| Crystal | Space group | System | Functional | Remark | Result | observed |
|---|---|---|---|---|---|---|
| (010)-oriented orthorhombic MoWSi4 surface | #65 | 15.8-Å-thick slab | GGA-PBE | - | surface energy γ 2.41 J/m^2 | - |
| aluminum | - | substitutional Ga atom, site fraction 1/27 | GGA-PBE | - | ΔE_sub 0.12 eV | - |
| (11-20)-oriented hcp platinum surface | #194 | 8.3-Å-thick slab | GGA-PBE | - | work function φ 5.29 eV | Pt (Fm-3m): work function = 5.7 eV (approximate value) |
| rhombohedral AlGaIn5N7 | #160 | neutral Al antisite on the In site (site 3 of 5), 42-site supercell, all Δμ = 0 relative to the elemental phases | PET-MAD-S 1.6 (machine-learned potential) | - | defect formation energy -2.97 eV | - |
| (111)-oriented bcc iron surface | - | 9.0-Å-thick slab | GGA-PBEsol | - | magnetic moment per atom 2.50 μB/atom | - |
| monoclinic arsenic triselenide | #14 | sheet, 1L nanosheet | PBE+D3(BJ) | - | ionization potential 5.24 eV | - |
| MnGaAlSe4 | R3m | sheet, 1 layer | PBE+D3(BJ) | - | cleavage energy 0.44 J/m^2 | - |
| rhombohedral Al2PAs | #160 | - | AM05 | doubtful: it includes the strain energy of another functional's geometry | E_form -0.46 eV atom⁻¹ | - |
| TaN | - | (11-20) film, about 10 Å thick, with V for the outermost Ta | GGA-PBE | - | magnetic moment per atom 0.22 μB/atom | - |
| InScO3 | R3c | (11-20) surface, 5.5 Å film | r²SCAN | - | ionization potential 6.73 eV | - |
| orthorhombic WTaO4 | #65 | - | LDA | - | DOS within ~0.2 eV of EF 0.445 states/eV per atom | - |
| (100)-oriented tetragonal Ga2PAs surface | #115 | 9.8-Å-thick slab | GGA-PBEsol | - | surface energy γ 0.78 J/m^2 | - |
| rhombohedral GaAl2ScO6 | #146 | - | GGA-PBEsol | - | density 4.636 g/cm^3; ⟨dNN⟩ 1.899 Å; lattice constant a 4.979 Å; cell length c 13.24 Å; mean Sc–neighbor distance (6 nearest neighbors) 2.114 Å; mean Al–neighbor distance (6 nearest neighbors) 1.928 Å | - |
| monoclinic MoW2S3Se3 | #8 | sheet, 1L nanosheet | PBE+D3(BJ) | - | ⟨dNN⟩ 2.448 Å; geometric thickness (center to center of the outermost atoms) 3.434 Å; lattice constant a 3.218 Å; b lattice parameter 16.71 Å | - |
| rock-salt ScN | Fm-3m | neutral H interstitial, 32-atom cell, Sc-rich | PET-OMAD-S (machine-learned potential) | - | defect formation energy 0.80 eV | - |
| Cu3In2AlO6 | C2/m | neutral Cu vacancy (4-fold site), 36-atom cell, from the pure elements | GGA-PBEsol | - | defect formation energy 1.14 eV | - |